Within DFT (PBEsol), MnFePtNi9 (P4mm) is found to have an E_f of -0.07 eV atom⁻¹. lanthanum gallium oxide (Imma, orthorhombic) was studied in MACE-MPA-0+D3(BJ) (machine-learned potential), where its E_f equals -2.95 eV atom⁻¹. Within AM05, TiTaAl6 (Cmmm) (remark: doubtful: it includes the strain energy of another functional's geometry) is found to have an E_f of -0.38 eV atom⁻¹. SrSnSe3 (P63/mmc, hexagonal) was studied in DFT (PBEsol), where its E_f equals -0.81 eV atom⁻¹. Within PET-OMAD-S+D3(BJ) (machine-learned potential), ScIn3Ga2P6 (Cm, monoclinic) is found to have an E_f of -0.31 eV atom⁻¹. ordered Hf0.25Zr0.5Ti0.25O2 (C222, orthorhombic) was studied in MACE-MPA-0+D3(BJ) (machine-learned potential), where its E_f equals -3.49 eV atom⁻¹. Within rSCAN, Mn6GaSnC2 (P4/mmm, tetragonal) (remark: doubtful: it includes the strain energy of another functional's geometry) is found to have an E_f of 0.00 eV atom⁻¹. Within DFT (PBEsol), AuGaAl2Sb4 (Cm) (remark: doubtful: it includes the strain energy of another functional's geometry) is found to have an E_f of 0.05 eV atom⁻¹. Pr3MnZn10 (Pmmm, orthorhombic) was studied in DFT (PBE), where its E_f equals -0.18 eV atom⁻¹. InGaAsP (Cm) was studied in WC (remark: doubtful: it includes the strain energy of another functional's geometry), where its E_f equals -0.25 eV atom⁻¹. HfGeSi2O8 (Imm2, orthorhombic) was studied in DFT (PBEsol), where its E_f equals -2.55 eV atom⁻¹. Zr5CN4 (I4/m) was studied in revTPSS (remark: doubtful: it includes the strain energy of another functional's geometry), where its E_f equals -1.73 eV atom⁻¹.